Simulation summary

## monoclinic Mg2P2Se6 [C2/m], Si substitutional on P (Si_P)
r²SCAN+rVV10, against HSE06's band edges results
remark: relaxed again to a c axis 9% shorter than its try's
donor transition level below the conduction band minimum: 2.87 eV
dopant acceptor level above the VBM: 0.14 eV
depth of the deepest CTL from the closest band edge: 0.14 eV

## BaNb2O6 [P-3], (01-11) surface
r²SCAN results
E_vac − E_VBM: 7.28 eV

## tetragonal Hf10CoSb5 [I422]
r²SCAN results
mean E_vac for a set of vacancies: 1.60 eV

## orthorhombic MgZnAlO2(BO3) [Pbam]
GGA-PBEsol results
crystallographic density D_x: 4.22 g/cm3
ΔE vs. competing phases: 45 meV per atom

## Nb2O3 [R-3]
r²SCAN results
modulus of elasticity in shear: 71 GPa
elastic modulus: 184 GPa

## tetragonal PdSiSe3 [P4/mnc]
r²SCAN+rVV10 results
theoretical band gap: 1.13 eV

## inverse perovskite La3InO, (100) surface
RPBE results
adsorption energy of atomic nitrogen at the GGA-RPBE level: -1.79 eV

## tetragonal ordered Hg0.5Cd0.5Te [I-42m]
r²SCAN+rVV10 results
K_0: 18 GPa

## CdZnGe2P4 [I-4]
r²SCAN results
E_b (hydrogenic donor): 21.9 meV
a_B* of a hydrogen-like donor: 25.5 Å
ε_static (point-charge screening): 12.8

## triclinic AlCrVO7 [P-1]
r²SCAN results
V/N: 12.7 Å3/atom

## InAlN2 [P1]
HSE results
theoretical band gap: 2.54 eV
experiment: Al0.5In0.5N (alloy, wurtzite, P63mc): optical gap = 2.56 eV (film, sputtered on sapphire, degenerate n-type 10^20-10^21 cm-3, Burstein-Moss shifted)

## orthorhombic Mg2Hg7Se2S7 [Imm2]
r²SCAN+rVV10 results
K_0: 59 GPa

## Y2BiO2 [I4/mmm], (102) surface
r²SCAN results
surface energy γ: 0.86 J/m2

## cubic Mg3TiNi2 [Fd-3m], (111) surface
learned potential, on a structure that it relaxed and DFT didn't results
Cl adsorption energy from a machine-learned potential (geometry optimized with that potential, not DFT): -3.00 eV
OH adsorption energy E_ads by machine-learned force field (MLFF-optimised geometry, not re-optimised with DFT): -2.49 eV
adsorption energy difference (Cl minus OH) from a machine-learning interatomic potential at its own optimized geometry without DFT reoptimization: -0.51 eV

## Al7As5S3 [Pmc21], (110) surface
r²SCAN+rVV10 results
surface energy γ: 0.75 J/m2

## tetragonal Nb2ReRuAu2 [P4mm]
r²SCAN results
V/N: 16.6 Å3/atom